| Compound | Symmetry | Case | Method | Remark | Result |
|---|---|---|---|---|---|
| the gas-phase dissociative ionization e⁻ + MoCl5(NCO) → MoCl4(NCO)⁺ + Cl + 2 e⁻ | - | - | ωB97M-V//ωB97X-D3(BJ) | not checked against measurements | minimum energy thermochemically required for the reaction at 0 K 10.21 eV |
| a-In-Zn-O (cation ratio In:Zn = 1:3) | - | Zn atom (bonded to 5 O at 2.00 to 2.15 Å), defect-free, melt-quenched sample 4 | r²SCAN | such values missed their lab check; a learned potential made the glass | ⁶⁷Zn C_Q 13.3 MHz; asymmetry η<sub>Q</sub> of the quadrupole coupling tensor 0.48 |
| WC | No. 187 | freestanding (11-20) thin film (t = 0.44 nm), 3-layer slab | RPBE on rescaled r2SCAN geometries | this method missed its lab check on elements' work functions | electron work function 4.43 eV |
| the gas-phase reaction SiF3Br → SiF3 + Br | - | - | ωB97M(2)//PBE0-D3(BJ) | - | bond dissociation enthalpy (BDE) at 298 K 414.1 kJ mol⁻¹ |
| the gas-phase dissociative ionization e⁻ + Si(nPr)Cl → SiCl + nPr⁺ (rearranged) + 2 e⁻ | - | - | CCSD(T)//ωB97X-D3(BJ) | not checked against measurements | minimum energy thermochemically required for the reaction at 0 K 10.26 eV |
| low-density amorphous InGaZnO<sub>4</sub> (5.53 g/cm³) | - | H atom (of a hydroxyl; nearest O at 0.988 and 1.79 Å; its O has Ga at 1.88 Å (which has 4 O), In at 2.18 Å (5 O)) at interstitial H (charge +1; as a hydroxyl; nearest metals Ga at 2.3 Å, In at 2.8 Å, In at 2.9 Å, In at 3.2 Å and In at 3.3 Å) | LAK on r2SCAN geometries | such values missed their lab check, which had only other elements; a learned potential made the glass | ²H C_Q 0.226 MHz; asymmetry η<sub>Q</sub> of the quadrupole coupling tensor 0.11 |
| gas-phase reaction WCp(CO)2(NO) → WCp(CO)(NO) + CO | - | - | a collision-limit estimate on r2SCAN-D4//PBE0-D3(BJ) | not checked against measurements; a ground state's spin is unsure | log10 k<sub>∞</sub> (s⁻¹), upper bound, 200 °C -12.8; log10 k<sub>∞</sub> (s⁻¹), upper bound, 300 °C -7.4; log10 k<sub>∞</sub> (s⁻¹), upper bound, 400 °C -3.6 |
| reaction Ru(Me-amd)2* + H* → Ru(Me-amd)* + HMe-amd* on Al-terminated RuAl(100) | - | HMe-amd: N,N'-dimethylacetamidine, Me-amd: N,N'-dimethylacetamidinate | harmonic transition-state theory on rev-vdW-DF2 | this method missed its lab check on barriers; only an estimate, as no saddle converged | 200 °C forward rate constant per site at unit coverages, log10(k/s⁻¹) -7.3; 300 °C forward rate constant per site at unit coverages, log10(k/s⁻¹) -3.6; 400 °C forward rate constant per site at unit coverages, log10(k/s⁻¹) -1.0; log10 of the reverse rate coefficient in s⁻¹ per surface site at 300 °C, for unit coverages of the reacting species 3.0 |
| the gas-phase reaction ReEt(CO)5 → Re(CO)5 + Et | - | - | a collision-limit estimate on PBE0-D3(BJ) | not checked against measurements | log10 k<sub>∞</sub> (s⁻¹), upper bound, 200 °C -2.8; log10 k<sub>∞</sub> (s⁻¹), upper bound, 300 °C 1.1; log10 k<sub>∞</sub> (s⁻¹), upper bound, 400 °C 3.8 |
| polar orthorhombic ZrO<sub>2</sub> (space group 29) with cation-site Y at 6.25% and compensating O vacancies on 1.56% of the O sublattice | - | uniform cation-plane-crossing switching path through Pbcm (oxygen crosses), (001) film, ε<sub>biax</sub> = +1%, one quasirandom Zr<sub>30</sub>Y<sub>2</sub>O<sub>63</sub> cell | r2SCAN+rVV10 | this method missed its lab check; real films switch at far lower fields | forward-switching intrinsic E<sub>c</sub>, from the steepest gradient of the energy–polarization path 15.1 MV/cm; ideal coercive field from the steepest point of the switching energy profile, backward 14.1 MV/cm |
| 4H-SiC | No. 186 | F substituting for C, ground-state structure at each charge state q | HSE | not checked against measurements | (+/0) thermodynamic transition level above the valence band edge 2.89 eV; shift per unit pressure of the (+1/0) defect level measured from the valence band edge, E<sub>T</sub> − E<sub>V</sub> 10 meV/GPa; ∂(E<sub>CBM</sub> − ε(+1/0))/∂P -8 meV/GPa |
| amorphous In-Ga-Zn oxide (In:Ga:Zn = 1:1:4) | - | H atom (neighbours Ga at 1.53 Å (which has 3 O), In at 2.32 Å (5 O); nearest O at 2.09 and 2.52 Å) at interstitial H (charge -1; as H on metal; nearest metals Ga at 1.5 Å, In at 2.3 Å, Zn at 2.5 Å, Zn at 2.5 Å and Zn at 3.1 Å) | LAK on r2SCAN geometries | such values missed their lab check, which had only other elements; a learned potential made the glass; usually not the lowest form at this charge; includes a lasting rearrangement of the glass | ²H C_Q 0.085 MHz; asymmetry η<sub>Q</sub> of the quadrupole coupling tensor 0.15 |
| Hf<sub>0.5</sub>Zr<sub>0.5</sub>O<sub>2</sub> in the antipolar Pbca structure with a cation-site Ce doping level of 6.25% | - | ε<sub>xx</sub> = ε<sub>yy</sub> = -1% referred to the polar phase's (111) plane, this phase's own lowest-energy orientation, one SQS realization, Hf<sub>15</sub>Zr<sub>15</sub>Ce<sub>2</sub>O<sub>64</sub> | GGA-PBEsol | not checked against measurements | short lattice constant of the pseudocubic cell 5.028 Å; b<sub>pc</sub> (a<sub>pc</sub> ≤ b<sub>pc</sub> ≤ c<sub>pc</sub>) 5.065 Å; largest pseudocubic lattice parameter 5.230 Å |
| Si<sub>0.5</sub>Ge<sub>0.5</sub>(100)-(2×1):Cl (one Cl per dimer atom) | - | etch step (*Ge)(*Si)(*SiCl)GeCl + Cl2(g) → (*Si)(*SiCl)GeCl2 + *GeCl (Cl2 breaking the Ge-Ge back bond), at the Ge that starts bonded to Cl at 2.16, Si at 2.40, Si at 2.47 and Ge at 2.44 Å, whose 2.44 Å bond breaks, 1.22 nm² cell | transition-state theory on HSE06-D3(BJ)//r2SCAN+rVV10 | r2SCAN+rVV10 missed its lab check on barriers; a lower path may exist; one random arrangement of the alloy | base-10 logarithm of the reaction rate in s⁻¹ per unoccupied site, starting from the gaseous reactant at 1 Torr and 25 °C -22.5; base-10 logarithm of the reaction rate in s⁻¹ per unoccupied site, starting from the gaseous reactant at 1 Torr and 250 °C -12.0; base-10 logarithm of the reaction rate in s⁻¹ per unoccupied site, starting from the gaseous reactant at 1 Torr and 600 °C -6.3; base-10 logarithm of the first-order rate constant in s⁻¹ for reaction of the adsorbed reactant at 25 °C -15.9; base-10 logarithm of the first-order rate constant in s⁻¹ for reaction of the adsorbed reactant at 250 °C -4.3 |
| clean ruthenium (0001) surface | - | reaction HfCp(NMe2)3 → Hf(C5H5)(NMe2)2* + NMe2* (HfCp(NMe2)3 = (cyclopentadienyl)tris(dimethylamido)hafnium) at a full inhibitor layer of 1-hexyne (bound by BuCCH → C6H9* + ½ H2; 6.3 per nm²), A = 1.57 nm² per cell | optB88-vdW//r2SCAN+rVV10 | not checked against measurements; a surface atom is drawn up, over an unknown barrier; from a constrained structure, not a true saddle | transition-state energy relative to the separated reactants 8.59 eV; transition-state energy relative to the adsorbed state 9.39 eV; increase in TS energy caused by the inhibitor, relative to the uninhibited surface, each at its best site 10.29 eV |
| O-atom loss on electron ionization of gaseous TeOCl<sub>2</sub> (products: TeCl<sub>2</sub>⁺ + O + 2 e⁻) | - | - | r2SCAN-D4//ωB97X-D3(BJ) | not checked against measurements | minimum energy thermochemically required for the reaction at 0 K 12.59 eV |
| gas-phase reaction HfCl3(NHEt) → HfCl3(NH2) + C2H4 | - | - | transition-state theory on PBE0-D3(BJ) | not checked against measurements | log10 of the first-order rate coefficient at the high-pressure limit, in s⁻¹, at 200 °C -20.4; log10 of the first-order rate coefficient at the high-pressure limit, in s⁻¹, at 300 °C -14.4; log10 of the first-order rate coefficient at the high-pressure limit, in s⁻¹, at 400 °C -10.2 |
| H-terminated Si(110) (one H per surface Si atom) | - | etch step (*Si)(*SiH)2SiBr + HF(g) → (*Si)(*SiH)SiBrF + *SiH2 (HF breaking the Si-Si chain bond), simulation cell of 1.25 nm² | HSE06-D3(BJ)//r2SCAN+rVV10 with a CCSD(T) cluster correction | r2SCAN+rVV10 missed its lab check on barriers | ΔE‡ relative to the adsorbed reactants 2.59 eV; transition-state energy relative to the separated reactants 2.41 eV; E<sub>a</sub>,rev 1.99 eV |
| F-decorated N vacancy close to the interface of Si<sub>3</sub>N<sub>4</sub> on Si(001) | - | depth in Si = 0.1 Å, relative to interface 1 | HISS | one site in one model; the same calculation in HSE06 missed its lab check | ε(+2/+1) − E<sub>VBM</sub>, Si 0.20 eV; ε(+1/0) − E<sub>VBM</sub>, Si 0.37 eV |
| amorphous In-Ga-Zn oxide (In:Ga:Zn = 2:3:1) | - | O atom (bonded to 1 In, 1 Ga and 1 Zn at 1.82 to 2.13 Å), defect-free, quenched sample 2 | r²SCAN | such values missed their lab check; a learned potential made the glass | nuclear quadrupole coupling constant C_Q of ¹⁷O 3.97 MHz; asymmetry η<sub>Q</sub> of the quadrupole coupling tensor 0.74 |
| amorphous mixed oxide of indium, gallium and zinc in the atomic proportions 10:1:1 | - | In atom (neighbours O at 2.05, 2.15, 2.17, 2.17 and 2.25 Å; nearest metal Ga at 3.09 Å; 4.56 Å from the defect) at an O vacancy (charge +1; the missing O was bonded to 2 In and 1 Ga; nearest metals Ga at 2.0 Å, In at 2.3 Å, In at 2.7 Å, Zn at 3.6 Å and Ga at 3.8 Å) | r²SCAN | a learned potential made the glass; this form is never the stable one in HSE06 | l = 0 component of the spin population in the atom's PAW augmentation sphere 0.006 electrons; p component of the local spin magnetization in the PAW sphere 0.002 electrons; net spin of d character in the atom's projector augmented-wave sphere 0.000 electrons |
| wurtzite ZnO | No. 186 | K substituting for Zn, ground-state structure at each charge state q | HSE | not checked against measurements | V<sub>rel</sub> (q = 0) 14.6 Å³; formation energy sensitivity to equibiaxial tensile strain in the (001) plane for the defect with charge 0, ∂E<sub>form</sub>/∂ε -152 meV/%; lowest slope of formation energy vs. tensile strain among defect orientations, uniaxial stress along [100], charge 0 -47 meV/%; maximum ∂E<sub>form</sub>/∂ε over orientations, uniaxial tension along [100] with lateral relaxation, charge state 0 -36 meV/% |
| five-coordinate site of α-AlF<sub>3</sub>(01-12) | - | reaction Al* + NH3(g) → Al(NH3)* at a top Al atom (originally bonded to 5 F), surface area of 1.92 nm² per cell | ωB97M-V//r2SCAN+rVV10 | not checked against measurements | reaction energy of ligand uptake -2.42 eV |
| MoOI2 adsorbed on Si-terminated tetragonal MoSi2(112) | - | - | detailed balance with unit sticking on rev-vdW-DF2 | this method missed its lab check on binding energies; some starts fell apart, so it may be short-lived | log₁₀ of the desorption rate coefficient in s⁻¹ at 200 °C -28.8; log₁₀ of the desorption rate coefficient in s⁻¹ at 300 °C -20.4; log₁₀ of the desorption rate coefficient in s⁻¹ at 400 °C -14.6 |
| Mo(110) with half a monolayer of O adsorbed at three-fold hollows in a (2×1) pattern | - | C atom (bonded to H, C and S; one of 2 alike) of intact adsorbed thiophene, adsorbate coverage of 0.89 per nm² | PBEsol ΔSCF on r2SCAN+rVV10 geometries | not checked against measurements | core-level C 1s binding-energy shift (relative to C bonded to H, C and S in gaseous thiophene, after adding the adsorbate-free surface's work function) -1.15 eV |
| perovskite SrTiO3 with 1 In for Ti and 1 F for O in 8 formula units | - | lowest arrangement found, stress-free, space group P1, pseudocubic axes a ≤ b ≤ c, single domain at 0 K and fixed strain | DFT-LDA | the same calculation in r2SCAN+rVV10 missed its lab check; the cell is polar, so this may be a frozen ferroelectric's response; omits the quantum motion that keeps real SrTiO3 non-polar | smallest principal static dielectric constant ε<sub>s</sub>,min 91.1; median eigenvalue of the static permittivity tensor ε<sub>s</sub> 115; static dielectric constant κ along the highest-permittivity principal axis 159 |
| the reaction cyclo[C(CH2CH3)(SiCl2)CHCHCHCH]* → cyclo[C(CH2CH3)(SiCl)CHCHCHCH]* + Cl* on Si-terminated CoSi2(111) | - | - | rev-vdW-DF2 | this method missed its lab check | activation energy from the adsorbed reactant 0.30 eV |
| gaseous BEt2 | - | name: diethylboron | ωB97X-D3(BJ) | - | zero-point energy 3.599 eV |
| amorphous SiO<sub>2</sub> surface bearing 4.1 OH groups per nm² | - | reaction [C4H10O3P]* + Ru(chd)(CO)3 → [C4H10O3P]Ru(chd)(CO)2* + CO (Ru(chd)(CO)3 = tricarbonyl(1,3-cyclohexadiene)ruthenium) at a full inhibitor layer of butylphosphonic acid (bound by BuPO3H2 + OH* → PC4H10O3* + H2O; 3.4 per nm²), less one molecule per cell,, A = 1.45 nm² per cell | ωB97M-V//r2SCAN+rVV10 | not checked against measurements; one patch of a glass that a learned potential made; the slab has a lower form | reaction energy with the products still adsorbed, referenced to the separated reactants 0.27 eV; ΔE<sub>rxn</sub> (separated reactants → separated products) 0.49 eV |
| gaseous Pd(acnac)2 | - | acnac: 4-methylamino-3-penten-2-onato | ωB97M-V//PBE0-D3(BJ) | - | spin multiplicity 2S+1 of the electronic ground state 1 |
| wurtzite MgS, 180° domain wall, (10-10) wall plane | - | zigzag inversion domain boundary of IDB* type, (0001) biaxial strain of +3% | r2SCAN+rVV10 | - | average bond length of Mg in the domain interior 2.472 Å; d<sub>mean</sub>(Mg) at the domain wall 2.473 Å; average bond distance around Mg in the transition state of domain-wall migration 2.512 Å |
| amorphous HfO2 with 6.7 OH per nm² | - | reaction BCl3 → BCl2* + Cl*, 1.19 nm² cell, gas at 10 Pa | transition-state theory on ωB97M-V//r2SCAN+rVV10 | r2SCAN+rVV10 missed its lab check on sticking probabilities; includes a surface proton's move; one patch of a glass that a learned potential made; other bonds change too; the product can fall back, so it assumes a further step that takes 1 s | log10 of the net turnover frequency in s⁻¹ at 150 °C, neglecting competing reactions -0.3; log10 of the net turnover frequency in s⁻¹ at 250 °C, neglecting competing reactions -0.1; log10 of the net turnover frequency in s⁻¹ at 350 °C, neglecting competing reactions 0.0; log10 of the net turnover frequency in s⁻¹ at 450 °C, neglecting competing reactions 0.1 |